With r²SCAN+rVV10, we obtain for the etch step (*O)3SiF + HCl(g) + NH3(g) → (*O)2SiClF + *OH + NH3(g) (HCl breaking the Si-O back bond, with NH3 as the proton's relay) on α-cristobalite SiO2(101) with 4.9 single silanols per nm² (1.63 nm² cell) a computed band gap of the thin slab before the reaction step, including surface states of 6.68 eV and a computed band gap Eg of the thin slab after reaction (surface states included, any gas-phase product removed) of 6.56 eV.
Calculations on Hf (single atom) / free-standing pristine 1L GaSe (where it lands) with r²SCAN+rVV10 yield a QTAIM charge of Hf of 0.94 e, a site-projected moment of Hf (Hirshfeld scheme) of 2.13 μB, a total magnetic moment of 2 μB and a closest Hf–Se distance of 2.61 Å.
Calculations on C on Si's site next to Sc on Si's site in 4H-SiC (space group P63mc) (4H polytype, charge 0, Cs symmetry, local vibrational mode: the 3rd highest of 4, mostly of atoms other than the defect's C, in a phonon gap) with RPBE at r²SCAN's lattice (remark: its lab check passed, but had no case like this) yield a harmonic frequency of 671 cm-1.
With optB88-vdW//rev-vdW-DF2, we obtain for AlH2F(ads) → AlH2(ads) + F(ads) on the Rh(111) surface (remark: this method puts whole depositions too far uphill; a bond is so stretched that an adsorbate may be little more than its pieces) an energy change of the surface reaction, each species adsorbed on its own of 2.18 eV.
With LAK on r²SCAN geometries, we obtain for an O atom (bonded to 1 In, 1 Ga and 1 Zn; 2.70 Å from the defect) at interstitial H (charge -1; as H on metal; nearest metals Zn at 1.6 Å, In at 1.9 Å, Zn at 2.6 Å, Ga at 3.0 Å and In at 3.3 Å) in glassy InGaZnO4 (remark: such values missed their lab check; a learned potential made the glass; usually not the lowest form at this charge) a ¹⁷O quadrupolar coupling constant C_Q of 3.80 MHz.
Calculations on arsenic-doped germanium (Fd-3m) with a substitutional dopant concentration of 2.0×10²⁰ cm⁻³ (0.463 at.%) (periodic array of neutral dopants, at the undoped r2SCAN lattice, no spin-orbit coupling, conduction band edge taken at L) with TASK on r²SCAN geometries (remark: the same calculation in HSE06 missed its lab check; the band edge that is followed isn't the host's outermost in this method) yield a computed ΔEg on doping (host-like band edges) of -0.019 eV.
Calculations on an isolated Kr⁰–Hg⁰ atom pair (lowest electronic state found, the interaction energy over the bare nuclei's repulsion) with scalar-relativistic r²SCAN (remark: not checked against measurements) yield a screening function at r = 0.35 Å of 0.0830, a screening function at r = 0.4 Å of 0.0655, a screening function at r = 0.45 Å of 0.0520, a screening function at r = 0.5 Å of 0.0411, a screening function at r = 0.6 Å of 0.0265 and a screening function at r = 0.7 Å of 0.0180.
With r²SCAN ΔSCF, we obtain for Si on Ge's site next to interstitial F in diamond-cubic Ge (space group Fd-3m) (at the measured lattice, charge -1, atom: Ge with 1 Si at 2.41 Å, 3 Ge at 2.43 to 2.48 Å and 1 F at 2.74 Å, 2.4 Å from the defect) (remark: such values missed their lab check; one k-point can split like atoms by about 0.3 eV) a Ge 2p XPS chemical shift relative to the defect-free host of -0.41 eV, an initial-state component of the germanium 2p XPS chemical shift, referenced to the defect-free host of -0.40 eV and a ΔEB(Ge 2p) due to final-state effects (vs. the pristine host) of -0.01 eV.
With PBEsol ΔSCF on r²SCAN+rVV10 geometries, we obtain for an O atom (bonded to H and C, and to Hf of the surface; donating an H bond to O) of intact adsorbed acetylacetone (enol) on hydroxylated monoclinic HfO2(-111) surface (2.3 terminal OH/nm², 2.3 bridging OH/nm²) (coverage 0.76 per nm²) (remark: not checked against measurements; at best metastable, as a reacted form is lower; a bond of the surface opens) a core-level O 1s binding-energy shift (relative to O bonded to H and C in gaseous Hacac) of -1.29 eV.
With a collision-limit estimate on ωB97M(2)//PBE0-D3(BJ), we obtain for the gas-phase reaction ZnCl(OSiH3) → Zn(OSiH3) + Cl (remark: not checked against measurements) a common logarithm of an upper bound on the high-pressure-limit rate constant in s⁻¹ at 200 °C of -30.8, a common logarithm of an upper bound on the high-pressure-limit rate constant in s⁻¹ at 300 °C of -22.5 and a common logarithm of an upper bound on the high-pressure-limit rate constant in s⁻¹ at 400 °C of -16.7.
Calculations on the gas-phase ligand exchange HfCl4 + SiH2Cl2 → HfHCl3 + SiHCl3 with PBE0-D3(BJ)//ωB97X-D3(BJ) (remark: not checked against measurements) yield an enthalpy change of the reaction at 298 K of 105.1 kJ mol⁻¹.
With PBE0-D3(BJ) on r²SCAN+rVV10 geometries, we obtain for the reaction Si-N + NH3 → Si-NH2 + H-N of one molecule with one Si-N bond in Si3N4 with an amorphous structure (at one 1.74 Å bond picked as typical, with the attacked Si bonded to 4 N, and the leaving N to 3 Si at angles of 109° and 130° to the bond) (remark: barely checked against measurements; a learned potential made the glass; other bonds change too; probably about 0.2 eV too low, to judge by coupled cluster on molecules; includes the molecule's move from another atom, where it may react more easily; the attacked bond doesn't fully break; a higher saddle may lie on the way) an activation energy relative to the molecule's lowest-energy state next to the bond of 1.39 eV.